Simulation summary

Task: estimate the collision-limit rate theory on CCSD(T)//ωB97X-D3(BJ) result for the reaction of ZrCl4 with HCOOH to form Zr(HCOO)Cl3 and HCl in the gas phase (remark: the same calculation in ωB97M-V missed its lab check on rates; no saddle was found, and the real rate may be far lower).
Answer: log10 rate constant (upper bound, cm3 molecule-1 s-1, 100 °C, high-P limit) -9.6, log10 rate constant (upper bound, cm3 molecule-1 s-1, 200 °C, high-P limit) -9.6, log10 rate constant (upper bound, cm3 molecule-1 s-1, 300 °C, high-P limit) -9.6 and log10 rate constant (upper bound, cm3 molecule-1 s-1, 400 °C, high-P limit) -9.6

Task: estimate the transition-state theory on rev-vdW-DF2//r2SCAN+rVV10 result for bis(ethylcyclopentadienyl)ruthenium adsorbed on a full inhibitor layer of aniline (bound by aniline + OH* → C6H6N* + H2O; 2.7 per nm²), less one molecule per cell, on non-crystalline TiO2 with 4.1 surface OH groups per square nanometer (1.46 nm² surface unit cell) (remark: not checked against measurements; one patch of a glass that a learned potential made; with estimated vibrations).
Answer: activation energy for molecular desorption from the Arrhenius equation at 250 °C 0.89 eV, base-10 logarithm of the rate constant for desorption of the intact molecule in s⁻¹ at 150 °C 7.6, base-10 logarithm of the rate constant for desorption of the intact molecule in s⁻¹ at 250 °C 9.6 and base-10 logarithm of the rate constant for desorption of the intact molecule in s⁻¹ at 350 °C 11.0

Q: What does HSE06 give for Al4Pt13Y6 (Im-3m) (r2SCAN lattice parameters and atomic positions)?
A: The Sharvin conductance per unit area through the (001) plane is 0.239 ×10¹⁵ S/m², the Sharvin conductance per unit area through the (110) plane is 0.239 ×10¹⁵ S/m² and the Sharvin conductance per unit area through the (111) plane is 0.240 ×10¹⁵ S/m².

Task: estimate the HSE06 result for a missing Al atom in θ-Al2O3 (charge -2, spin 1/2, on the Al site with 4 O at a mean 1.77 Å, about Cs symmetry, nucleus: Al with 6 O at 1.84 to 1.96 Å, part of the defect, 3.55 Å from the atom with the most spin) (remark: the isotropic part lacks core polarization).
Answer: ²⁷Al Fermi contact coupling A_iso -0.36 MHz and b(²⁷Al) = (A∥ − A_iso)/2 0.44 MHz

Q: What does vdW-DF2 give for clean ZrN(100) with adsorbed H2S (not dissociated, surface concentration 0.73E14 cm-2) (remark: the same calculation in r2SCAN+rVV10 missed its lab check; the program warned about an electronic state; at best metastable, as a reacted form is lower in r2SCAN+rVV10)?
A: The adsorption energy, defined as E(adsorbate/surface) − E(surface) − E(free adsorbate) is -0.55 eV.

Task: estimate the LDA on r2SCAN+rVV10 geometries result for a free-standing (-111) film of 6 cation layers cut from monoclinic (P21/c) ZrO2 (bare, doped with 1 Al for Zr and 1 interstitial H per 44 Å² cell, dopants in the outermost cation layer) (remark: the same calculation in r2SCAN+rVV10 missed its lab check).
Answer: segregation energy relative to the film center (negative = favorable) -1.139 eV per Al

Task: estimate the CCSD(T)//ωB97X-D3(BJ) result for gaseous PO2(OH) (name: hydroxodioxophosphorus) (remark: not checked against measurements).
Answer: IE_v 12.56 eV, IE_ad 12.05 eV, vertical EA 0.36 eV, adiabatic electron affinity EA_ad 1.33 eV and anion vertical electron detachment energy (VEDE) 2.59 eV

Q: What does rev-vdW-DF2 give for the band of the Si-Si stretch of SiH2 bonded to two Si (mixed with the motion of the slab's own bonds; the lower in wavenumber of 2 such; one mode per cell) at the reacting site before the step SiH2* → Si* + H2(g) (bridging the two atoms of one dimer (Si and Si)) on otherwise clean Si(001)-(2×1) surface (2.4 nm² supercell)?
A: The average length of the stretching bonds is 2.337 Å.

Task: estimate the B2GP-PLYP-D3(BJ)//ωB97X-D3(BJ) result for gaseous CoOF2 (name: difluorooxocobalt) (remark: not checked against measurements; the double hybrid and the other functionals disagree).
Answer: IE_v 13.37 eV

Task: estimate the scalar-relativistic r2SCAN result for the nitrogen–zinc neutral-atom pair in isolation (lowest electronic state found, head-on collision, vs. center-of-mass energy) (remark: not checked against measurements).
Answer: r_min at 1 eV 1.550 Å, r_min at 3 eV 1.400 Å, r_min at 10 eV 1.205 Å, r_min at 30 eV 0.996 Å, r_min at 100 eV 0.748 Å and r_min at 300 eV 0.551 Å

Task: estimate the one-shot HSE06 on r2SCAN+rVV10 orbitals and geometries result for a slab model of the tetragonal Hf0.5Zr0.5O2 (101) surface (P42/nmc, free-standing, 8 cation layers) (indexed on a 3.6 × 3.6 × 5.2 Å cell, Hf and Zr in alternate planes, in-plane lattice relaxed, with areas as cut, bare) (remark: not checked against measurements; the k-mesh can miss a band edge).
Answer: ionisation potential referenced to the higher of the two faces' vacuum levels 8.11 eV, ionization energy of the surface with the lower vacuum level 7.86 eV, electron affinity χ on the side with the higher vacuum level 2.55 eV, χ (surface with lower E_vac) 2.29 eV and theoretical energy gap (counting any surface states) 5.56 eV

Task: estimate the HSE06-D3(BJ)//r2SCAN+rVV10 result for the etch step (*O)3SiF + NH3(g) → (*O)2SiF(NH2) + *OH (NH3 breaking the Si-O back bond) on low-cristobalite SiO2(101) carrying 4.9 single silanol (≡Si–OH) sites per nm² (1.63 nm² supercell) (remark: r2SCAN+rVV10 missed its lab check on barriers; a higher saddle may lie on the way).
Answer: activation energy Ea with respect to the adsorbed reactant state 1.83 eV, TS energy relative to isolated reactants 1.04 eV and Ea,rev 0.73 eV

Task: estimate the scalar-relativistic MP2 result for an isolated pair of neutral Sn and Xe atoms (lowest electronic state found, relative to the separate atoms) (remark: not checked against measurements).
Answer: energy relative to the separated atoms at R = 2.4 Å 1.869 eV, energy relative to the separated atoms at R = 2.6 Å 0.786 eV, energy relative to the separated atoms at R = 2.8 Å 0.256 eV, energy relative to the separated atoms at R = 3 Å 0.012 eV and energy relative to the separated atoms at R = 3.25 Å -0.099 eV

Task: estimate the B2GP-PLYP-D3(BJ)//ωB97X-D3(BJ) result for the reaction CF3CH2CHF2(g) → CHF2CH2(g) + CF3(g) (parent molecule: 1,1,1,3,3-pentafluoropropane) (remark: not checked against measurements).
Answer: bond dissociation energy (BDE) at 0 K 4.13 eV

Task: estimate the a collision-limit estimate on r2SCAN-D4//PBE0-D3(BJ) result for the gas-phase reaction Y(guan)3 → Y(guan)2 + guan (guan: N,N'-diisopropyl-2-dimethylamidoguanidinato) (remark: not checked against measurements; the functionals disagree widely).
Answer: upper-limit estimate of log10(k∞ / s⁻¹) at T = 200 °C -28.1, upper-limit estimate of log10(k∞ / s⁻¹) at T = 300 °C -19.2 and upper-limit estimate of log10(k∞ / s⁻¹) at T = 400 °C -12.9

Q: What does r2SCAN+rVV10 give for Br substituting for Se in free-standing monolayer GaSe?
A: The lowest-energy charge state for a mid-gap Fermi level is 1 e.

Task: estimate the PBEsol result for wurtzite Al0.67Sc0.33N alloyed with Ca at 4.17% of the metal sites and O at 4.17% of the non-metal sites (unstressed single-domain crystal, disorder represented by a single Al30Sc16Ca2N46O2 quasirandom cell) (remark: the same calculation in r2SCAN+rVV10 missed its lab check).
Answer: piezoelectric modulus d33 43.1 pm/V, piezoelectric modulus d31 -14.8 pm/V, piezoelectric modulus d15 -2.4 pm/V and effective piezoelectric coefficient d33,f of a clamped film along c 19.27 pm/V

Task: estimate the harmonic transition-state theory on optB88-vdW//rev-vdW-DF2 result for the reaction AlF* → Al* + F* on Mo(110) (remark: the same calculation in rev-vdW-DF2 missed its lab check on barriers).
Answer: log10 k_fwd (s⁻¹) at 200 °C 0.6, log10 k_fwd (s⁻¹) at 300 °C 2.7, log10 k_fwd (s⁻¹) at 400 °C 4.1, log10 of the reverse rate coefficient in s⁻¹ per surface site at 300 °C, for unit coverages of the reacting species 9.0 and log10 of the reaction probability per gas-surface collision at 300 °C 0.0

Task: estimate the ωB97M-V//ωB97X-D3(BJ) result for the gas-phase dissociation Ga(OAc)3⁻ (rearranged) → Ga(OAc)2⁻ (rearranged) + OAc (remark: not checked against measurements).
Answer: reaction energy for dissociation at 0 K 2.74 eV

Q: What does r2SCAN+rVV10 give for initially bare GaN(10-10), after adsorbing 3.0 HF per nm² (0.99 nm² cell) (remark: from a provisional projection)?
A: The mean H-N ICOHP for added H bonded to 1 N is -8.70 eV and the mean ICOBI per H–N bond, added H with 1 N neighbours is 0.85.

Q: What does r2SCAN give for the 12 O atoms (those within 4 Å of the defect) at an O vacancy (charge +2; the missing O was bonded to 2 In and 2 Ga; nearest metals In at 2.2 Å, Ga at 2.4 Å, In at 2.5 Å, Ga at 2.6 Å and Ga at 3.4 Å) in amorphous InGaO_x (In/Ga = 3/1) (remark: not checked against measurements; a learned potential made the glass; includes a lasting rearrangement of the glass; without the cell's charged background, about 0.2 eV higher per unit of positive charge)?
A: The mean O 1s ΔBE (initial state, same atoms, defective minus defect-free) is 0.19 eV.

Task: estimate the PBEsol on r2SCAN+rVV10 geometries result for a (110) SrTiO3/LaAlO3 perovskite SL (period of 2 + 2 cation planes, relaxed to zero stress, P2/m symmetry, axes apc ≤ bpc) (remark: not checked against measurements).
Answer: average titanium Born charge along a 6.15 e, average Born effective charge of Ti along the b axis 6.15 e, average Born effective charge of Ti along the c axis 7.07 e, average aluminum Born charge along a 3.44 e, average Born effective charge of Al along the b axis 3.44 e and average Born effective charge of Al along the c axis 2.95 e

Q: What does HISS give for H interstitial near the amorphous HfO2/amorphous Al2O3 interface (d = 4.5 Å from interface 2 into a-HfO2, bonding: 1 O (q = +1), 2 Hf (q = -1), EF = VBM of a-HfO2, reference: molecular H2) (remark: one site in one model; not checked against measurements)?
A: The formation energy of the +1 charge state is -3.57 eV.

Q: What does PBEsol ΔSCF on r2SCAN geometries give for a Ti atom (bonded to 3 N at 2.08 to 2.12 Å, 1 H at 2.14 Å and 3 O at 2.20 to 2.44 Å; bonded to the added H; in the electrode's outer plane that the polarization points away from) at interstitial H (2.2 Å into the orthorhombic Hf0.5Zr0.5O2 from the electrode's outer plane that the polarization points away from) in a stack of orthorhombic Hf0.5Zr0.5O2 between TiN(111) electrodes with 5.6 more O per nm² (remark: atoms' shifts narrowly missed their lab check; one small model of the interface; the oxide has a head-to-head domain wall)?
A: The XPS binding-energy shift of Ti 2p from the same atom's defect-free value is 0.06 eV, the initial-state Ti 2p binding energy shift relative to the same atom in the defect-free structure is 0.13 eV and the final-state component of the Ti 2p CLS vs. the same atom in the defect-free cell is -0.07 eV.

Task: estimate the RPBE//r2SCAN+rVV10 result for the reaction Hf(Me2amd)2* + F* + H(Me2amd)(g) → Hf(Me2amd)3* + HF(g) (Me2amd = N,N'-dimethylacetamidinate) at a top Hf atom (originally bonded to 6 F) on HfF4 surface with (100) orientation (surface unit cell of 1.52 nm²) (remark: not checked against measurements; a state may be metastable).
Answer: energy change on ligand uptake 1.37 eV

Task: estimate the RPBE + Boltzmann transport result for D011 NiAl3 (remark: the same calculation in r2SCAN missed its lab check).
Answer: phonon-limited electrical resistivity along a at 673 K 36.2 μΩ cm, electrical resistivity due to phonon scattering at 673 K, current along b 28.2 μΩ cm, phonon-limited electrical resistivity along c at 673 K 36.1 μΩ cm and average electrical resistivity over crystal directions at 673 K, phonon scattering only 33.1 μΩ cm

Task: estimate the scalar-relativistic r2SCAN result for the vanadium–rubidium neutral-atom pair in isolation (for the lowest state found, signed by the polarity of the rubidium end).
Answer: dipole moment at R = 1.2 Å -0.30 D, dipole moment at R = 1.3 Å -0.09 D, dipole moment at R = 1.4 Å 0.29 D, dipole moment at R = 1.5 Å 0.82 D, dipole moment at R = 1.6 Å 1.48 D and dipole moment at R = 1.8 Å 3.09 D

Task: estimate the ωB97M-V/SMD//B3LYP-D4 result for the aqueous cleavage of the Ti-N bond of Ti(NH2)3-NHTi(NH2)3 (a cluster model of a nitrogen-rich nitride of Ti) by HCl (1 M pre-complexed etchant, +3 explicit H2O, direct reaction, no adduct formed) (remark: this method missed its lab check; the metal has fewer neighbors than in many solids, so may react far more easily than its film; the metal may hold too few waters; ωB97M-V's barriers on metals are below measured ones; forms with a further bridge, which can be much lower, were left out).
Answer: gas-phase electronic term ΔE‡_gas of the Gibbs energy of activation at 25 °C 3.8 kJ mol⁻¹, solvation contribution to the Gibbs free energy of activation (implicit solvent, 25 °C) 47.3 kJ mol⁻¹, ZPE contribution to ΔG‡ at 25 °C 1.0 kJ mol⁻¹, thermal correction to ΔH‡ at 25 °C (ZPE not included) -4.3 kJ mol⁻¹ and entropy term (-TΔS) of the free energy barrier at 25 °C 9.6 kJ mol⁻¹

Q: What does B2GP-PLYP-D3(BJ)//ωB97X-D3(BJ) give for the gas-phase electron-impact dissociative ionization CH2OH + e⁻ → H⁺ + HOCH + 2e⁻ (parent molecule: hydroxymethyl radical) (remark: not checked against measurements)?
A: The minimum energy thermochemically required for the reaction at 0 K is 17.12 eV.

Q: What does rev-vdW-DF2 give for a 4-layer stack of InSe in AbbA BccB CaaC AbbA stacking (sites lettered from the bottom, anions in capitals, in an applied vertical field D/ε0, positive upward, atoms held fixed) (remark: not checked against measurements)?
A: The α⊥/(ε_0A) (electronic polarizability normalized by area A, slope of potential step vs. field) is 30.06 Å.

Task: estimate the r2SCAN+rVV10 result for one Na adatom on freestanding perfect h-BN monolayer with the in-plane lattice expanded by 2% biaxially (as adsorbed, periodic sheet model with 72 atoms).
Answer: highest occupied level relative to vacuum on the atom side -3.10 eV and lowest unoccupied molecular orbital (LUMO) energy with respect to the vacuum on the atom's side of the sheet -1.89 eV

Task: estimate the r2SCAN+rVV10//rev-vdW-DF2 result for breakdown of Ir(C2H4)(CO)3 already adsorbed on iridium (111) into Ir(CO)3* and C2H4* (remark: the same calculation in rev-vdW-DF2 missed its lab check; a ligand is bound by another atom than usual; an earlier saddle may be higher).
Answer: transition-state energy relative to the adsorbed reactant 1.05 eV